Calculated properties

| Compound | Space group | Case | Method | Remark | Result |
|---|---|---|---|---|---|
| orthorhombic CoGe₃NiPd₂Zr₂ | Amm2, #38 | - | rSCAN | - | theoretical bandgap 0.0 eV |
| tetragonal F₂Mn₂OSe₂Sr₂ | I4/mmm, #139 | Bi_Se defect, 1 in 8 | SOGGA | doubtful: it includes the strain energy of another functional's geometry | substitution energy E_sub 2.5 eV |
| monoclinic MgNiO₇P₂ | C2, #5 | - | revTPSS | - | largest on-site spin moment 1.678 μ_B |
| tetragonal potassium titanium tungsten nitride (K₂TiWN₄) | I4̄, #82 | neutral Vac_Ti defect, 40-atom cell | PBEsol | - | net spin magnetization integrated over the cell 4 μ_B; largest on-site spin moment 0.311 μ_B |